DFT results

According to HSEsol, Tl₂₄Zn₇SnCl₄₀ [#8] (non-spin-polarized) has a mass density of 5.66 g/cm^3.

According to r2SCAN meta-GGA, Li₄HfS₄ [#121] has a net magnetization of 0.0 μB/atom.